Computed values

BaI4 [P-1], (100) surface, 11.5 Å film by optB88-vdW => ionization potential (IP) 5.90 eV
rhombohedral Al5P2AsSb2(11-20) [R3m], 4.1 Å film by DFT (r2SCAN) => ionization potential (IP) 5.80 eV
monoclinic In3Ga2As4Sb(010) [Cm], 8.5 Å film by DFT (LDA) => ionization potential (IP) 5.04 eV
monoclinic MoReS4 (molybdenum rhenium sulfide) [Pm], atomically thin sheet, 1 layer by r²SCAN+D3(BJ) => ionization potential (IP) 4.89 eV
monoclinic CsMgTlTe2 (cesium magnesium thallium telluride) [C2/m], (010) surface, 7.0 Å film by HSEsol => ionization potential (IP) 4.46 eV
hexagonal YH3O3(0001), 8.7 Å film by WC => ionization potential (IP) 5.37 eV
tetragonal ordered LiBr0.5I0.5(110) [I-42d], 4.3 Å film by HSEsol => ionization potential (IP) 7.65 eV
monoclinic bismuth orthotantalate (BiTaO4) [Cm], (010) surface, 7.9 Å film by DFT (r2SCAN) => ionization potential (IP) 6.77 eV
RbReO4 [I41/a], (001) surface, 9.7 Å film by AM05 => ionization potential (IP) 7.33 eV
tetragonal Rb4GaI5 (rubidium gallium iodide) [I4], (100) surface, 22.5 Å film by WC => ionization potential (IP) 4.95 eV
monoclinic La2MnNiO6 (lanthanum manganese nickel oxide) [P21/c], (010) surface, 10.8 Å film by BEEF-vdW => ionization potential (IP) 5.33 eV
tetragonal RbClF(001) [I4/mmm], 9.2 Å film by hybrid DFT (HSE06) => ionization potential (IP) 6.94 eV
orthorhombic Mg3SSe2(100) [Immm], 9.5 Å film by SCAN => ionization potential (IP) 5.08 eV
HfZrTiS6 (hafnium zirconium titanium sulfide), atomically thin sheet by HSEsol => ionization potential (IP) 6.84 eV
AgGaTe2 [P21/c], (010) surface, 8.2 Å film by DFT (r2SCAN) => ionization potential (IP) 5.38 eV
hafnium(IV) selenide (HfSe2), Te-on-Se substitution in a sheet, 1 in 32 by vdW-DF3-opt1 => ionization potential (IP) 5.74 eV
orthorhombic WSTe [Pmma], atomically thin sheet, 1 layer by HSE12 => ionization potential (IP) 5.38 eV
W2Se3Te [Pm], sheet, 1 layer by DFT (LDA) (remark: doubtful) => ionization potential (IP) 5.44 eV
monoclinic MgZn3SSe3(010) [Cm], 6.0 Å film by hybrid DFT (HSE06) => ionization potential (IP) 6.58 eV
Ga3PAs2 [Cc], (010) surface, 11.8 Å film by TASK => ionization potential (IP) 5.28 eV
tetragonal Cs2SeF4Cl2(101) [I4/m], 5.8 Å film by DFT (r2SCAN) => ionization potential (IP) 6.18 eV
rhombohedral caesium tribromide (CsBr3) [R-3m], (11-20) surface, 16.0 Å film by r²SCAN+D3(BJ)-ATM+SOC => ionization potential (IP) 6.37 eV
orthorhombic Cd3Zn2Se2Te3(100) [Imm2], 6.5 Å film by DFT-PBEsol => ionization potential (IP) 5.19 eV
monoclinic calcium orthosilicate (Ca2SiO4) [C2/c], (001) surface, 11.9 Å film by hybrid DFT (HSE06) => ionization potential (IP) 7.58 eV
orthorhombic aluminium oxide (Al2O3) [Cmc21], (100) surface, 19.4 Å film by optB88-vdW => ionization potential (IP) 8.81 eV
orthorhombic zinc metatitanate (ZnTiO3) [Cmc21], (110) surface, 11.8 Å film by OFR2 => ionization potential (IP) 6.86 eV
orthorhombic Ba2CaS3 (barium calcium sulfide) [Immm], (001) surface, 13.0 Å film by hybrid DFT (HSE06) => ionization potential (IP) 4.17 eV
RaCd2P2 [P-3m1], (11-20) surface, 8.8 Å film by DFT-PBEsol => ionization potential (IP) 3.79 eV
monoclinic Sc4TiO4Se4(100) [C2/m], 13.1 Å film by hybrid DFT (HSE06) => ionization potential (IP) 4.06 eV
orthorhombic Al3B2As5(100) [Imm2], 5.6 Å film by DFT (r2SCAN) => ionization potential (IP) 5.41 eV
orthorhombic AcBr2I(110) [Cmcm], 8.9 Å film by TASK => ionization potential (IP) 6.27 eV
MgAgP [F-43m], (110) surface, 8.6 Å film by hybrid DFT (HSE06) => ionization potential (IP) 4.39 eV